Simulation summary

According to HSE06, LiBaCa3B3N6 (R-3m) (on the lattice of LiBaSr3B3N6) has a nearest-neighbor distance averaged over all atoms of 1.811 Å and a mean Ca-site bond distance (CN = 6) of 2.662 Å.